Simulation summary

formula & symmetry & case & theory & remark & result \\
\hline
amorphous phase of In-Ga-Zn-O with 3:2:1 cation stoichiometry & - & O atom (bonded to 2 In and 1 Ga at 1.84 to 2.28 Å), non-defective cell, melt-quench realization 1 & LAK on r²SCAN geometries & such values missed their lab check; a learned potential made the glass & ¹⁷O quadrupolar coupling constant C_Q 4.88 MHz \\
4H-SiC(0001), with one OH on each top Si atom & - & ordered monolayer of the silanetriol C8H20O3Si (O-H* + R-Si(OH)3 → O-Si(OH)2R* + H2O, R = octyl), 4.07 molecules per nm², 1 per cell & optB88-vdW on rev-vdW-DF2 geometries & not checked against measurements; on the hexagonally stacked one of this polytype's two terraces; the silanes aren't cross-linked & energy change per molecule on reaction of the gas with the uncoated surface (negative if energy is released) -1.34 eV \\
wurtzite CdSe & #186 & tantalum replacing cadmium ($\mathrm{Ta_{Cd}}$) & r²SCAN+rVV10 & - & Q$_{Bader}$(Ta), q = +3 1.93 e; Q$_{Bader}$(Ta), q = +2 1.75 e; Q$_{Bader}$(Ta), q = +1 1.52 e \\
[CuI(H$_{2}$O)$_{4}$]+ in aqueous media & - & square pyramidal, doublet & ωB97M-V/SMD//B3LYP-D4 with no outer waters & - & highest occupied orbital eigenvalue ε$_{H}$ -9.128 eV; energy of the lowest unoccupied molecular orbital (which may be diffuse) -1.661 eV; continuum-model energy of solvation -346.7 kJ/mol; electric dipole moment with respect to the center of mass 15.86 D \\
W(C$_{2}$H$_{5}$)F$_{2}$* dissociation to W(C$_{2}$H$_{5}$)F* + F* at the (110) surface of tungsten & - & - & rev-vdW-DF2 & this method puts whole depositions too far uphill & reaction energy relative to isolated adsorbed species, without coadsorbate interactions -0.07 eV \\
Si–O bond cleavage in Si(OH)F$_{2}$-OSi(OH)$_{3}$ (a cluster model of SiO$_{2}$) by HF$_{2}$⁻ in aqueous solution & - & 3 additional explicit water molecules, 1 M etchant, associative mechanism & r²SCAN-D4/SMD//B3LYP-D4 & this method missed its lab check & Gibbs energy change ΔG for forming the prereaction complex from the separated reactants at 25 °C -20.2 kJ/mol; ΔG‡(TS1) vs. separated reactants (Si–F formation + H transfer, 25 °C) -1.3 kJ/mol; Gibbs energy change from the separated reactants to the first intermediate (adduct) at 25 °C -28.2 kJ/mol; G$_{rel}$ of the second TS (H transfer and Si–F bond formation, 25 °C, zero at the isolated reactants) 17.8 kJ/mol; free energy of intermediate 2 (an adduct) with respect to the isolated reactants at 25 °C -0.1 kJ/mol; Gibbs free energy of the third intermediate (adduct) relative to the separated reactants at 25 °C -12.5 kJ/mol \\
amorphous In-Ga-Zn oxide (In:Ga:Zn = 10:1:1) & - & O atom (bonded to 3 In at 2.03 to 2.18 Å), defect-free, quenched sample 2 & HSE06 on r²SCAN geometries & such values missed their lab check; a learned potential made the glass & ¹⁷O quadrupolar coupling constant C_Q 5.92 MHz \\
gaseous CoCl2(OH)⁺ & - & quartet, rearranged, cation of: dichloro(hydroxo)cobalt & ωB97X-D3(BJ) & - & Hirshfeld charge of the cobalt atom 0.71 e; lowest Hirshfeld (stockholder) charge at any one chlorine centre -0.09 e; maximum Hirshfeld partial charge among the Cl atoms 0.23 e; Hirshfeld ρ$_{s}$(Co) 2.75; minimum Cl atomic spin population (Hirshfeld) 0.01; highest Hirshfeld atomic spin density on any Cl atom 0.21 \\
(001)-cut slab of alpha-PbO$_{2}$-type GeO$_{2}$ (Pbcn) with 4 cationic layers and vacuum on both sides & - & indices defined for lattice constants 4.3, 5.3, 4.8 Å, nothing adsorbed & one-shot HSE06 on r²SCAN+rVV10 orbitals and geometries & not checked against measurements; it may have no barrier to the lower form; only metastable; the k-mesh can miss a band edge & depth of the bulk conduction band minimum below the mean vacuum level of the two faces 5.59 eV \\
the gas-phase ion-pair formation e⁻ + C6H6 → Ph⁺ + H⁻ + e⁻ & - & parent molecule: benzene & PBE0-D3(BJ)//ωB97X-D3(BJ) & not checked against measurements & thermodynamic energy threshold E$_{thr}$ at 0 K 12.32 eV \\
bare hexagonal La2O3(0001) & - & surface O atom (bonded to 6 La; 1.9 Å below the adsorbate-free surface's top heavy atom) beside the adsorbed product of the step Hf(NMe2)4 → Hf(NMe2)3* + NMe2*, coverage 0.83 per nm² & HSE06 ΔSCF on r²SCAN+rVV10 geometries & its lab check passed, but had no case like this; the product may have lower forms; a little less sure, as it converged slowly & O 1s BE (vs. E$_{vac}$ of the adsorbate-free surface, one-point calibration to experiment) 532.90 eV \\
a-SiO$_{2}$ with a surface OH coverage of 4.1 per nm² & - & inhibitor layer of butylamine (bound by BuNH2 + OH* → C4H10N* + H2O), 1.45 nm² supercell, coverage of 0.7 molecules/nm² & r²SCAN+rVV10 & one patch of a glass that a learned potential made; the slab has a lower form; this layer may not form & A$_{vdW}$/A$_{surface}$, with A$_{vdW}$ the area covered by the molecules' van der Waals spheres 0.22; diameter of the largest gap in the layer 9.0 angstrom; average adsorbate height above the surface (to the top atom of each molecule) 1.1 angstrom \\